With RPBE, we obtain for V_Al in AlNi (space group Pm-3m) (remark: the same calculation in r2SCAN missed its lab check on diffusion in compounds; its lowest form is Ni vacancy plus Ni on Al's site) a migration barrier of 1.71 eV, an activation energy of diffusion, formation plus migration (stoichiometric crystal at 300 °C) of 2.85 eV and a migration barrier counted from the lowest metastable state on its path of 1.30 eV. Calculations on diffusion of the Rh vacancy in bulk CsCl-type RhAl with RPBE (remark: not checked against measurements) yield a migration barrier of 3.20 eV. Calculations on F migration by the interstitial mechanism in wurtzite ZnO (space group P63mc) (path: the lowest for long-range travel within one plane, charge -1) with DFT-HSE06 (remark: not checked against measurements) yield a migration barrier of 0.72 eV. With RPBE on r2SCAN geometries, we obtain for Cu_i migration in Ti (space group P63/mmc) (remark: not checked against measurements; activation energies built on it missed their lab check) a migration barrier (in all three dimensions) of 0.19 eV. Calculations on Ni_i in Al3Ni2 (space group P-3m1) with DFT-r2SCAN (remark: this method missed its lab check on diffusion in compounds; a lower path may exist) yield a migration barrier (along c) of 5.21 eV and an activation energy of diffusion, formation plus migration (along c, stoichiometric crystal at 300 °C) of 5.77 eV. Calculations on vacancy-mediated Si diffusion in TiC (space group Fm-3m) (occupying the Ti lattice site, associated with a missing Ti atom) with DFT-r2SCAN (remark: not checked against measurements; an upper bound; a lower path may be missing; activation energies built on it missed their lab check) yield a migration barrier (in all three dimensions) of 4.82 eV and a top of the highest hop in which the guest moves (above the lowest guest-vacancy pair) of 3.67 eV. With DFT-PBEsol, we obtain for the Hf vacancy on Si-terminated C49 HfSi2(021) (bulk-truncated surface) (remark: the same calculation in r2SCAN missed its lab check on pure metals' adatoms; its lowest form is Si vacancy plus Hf vacancy plus Si adatom; a lower path may exist; a lower form of the defect may exist; another, rearranged cut of this plane is lower; this ideal face wouldn't be stable in equilibrium) a migration barrier (along [100]) of 2.96 eV, an activation energy of diffusion, formation plus migration (along [100], stoichiometric crystal at 300 °C) of 4.02 eV, a migration barrier counted from the lowest metastable state on its path (along [100]) of 2.32 eV, a saddle-point energy relative to the unreconstructed defect (along [100]) of 2.53 eV, a migration barrier (across [100]) of 3.56 eV and an activation energy of diffusion, formation plus migration (across [100], stoichiometric crystal at 300 °C) of 4.62 eV. Calculations on Al vacancy in Al3Y (space group P63/mmc) with RPBE (remark: the same calculation in r2SCAN missed its lab check on diffusion in compounds) yield a migration barrier (in the basal plane) of 1.80 eV, an activation energy of diffusion, formation plus migration (in the basal plane, stoichiometric crystal at 300 °C) of 3.24 eV, a migration barrier (along c) of 0.78 eV and an activation energy of diffusion, formation plus migration (along c, stoichiometric crystal at 300 °C) of 2.22 eV.